DFT results

Crystal  Case  Functional  Remark  Result
a free-standing (011) film of 8 cation layers cut from polar orthorhombic (Pca21) HfO2  polar axis c, with 1 NH3 taken up on each face per 37 Å² cell  one-shot HSE06 on r2SCAN+rVV10 orbitals and geometries  not checked against measurements; includes the effect of the field from its faces' net charge; it may have no barrier to the lower form; rough, as the bare film leaves this phase; only metastable  energy change from the bare film (per NH3 taken up, negative if favorable) -0.305 eV
slab model of the orthorhombic Pca21 ZrO2 (101) surface (free-standing, 8 cation layers)  polar axis: c, adsorbed H2O: 3 per face, cell area: 37 Å²  r2SCAN+rVV10  this method missed its lab check; includes the effect of the field from its faces' net charge; it may have no barrier to the lower form; only metastable  energy change from the bare film (per H2O taken up, negative if favorable) -1.577 eV
a free-standing (011) film of 8 cation layers cut from polar orthorhombic (Pca21) Hf0.5Zr0.5O2  polar axis c, Hf and Zr in alternate planes, with 5 H2O taken up on each face per 37 Å² cell  r2SCAN+rVV10  this method missed its lab check; includes the effect of the field from its faces' net charge; rough, as the bare film leaves this phase  energy change from the bare film (per H2O taken up, negative if favorable) -1.083 eV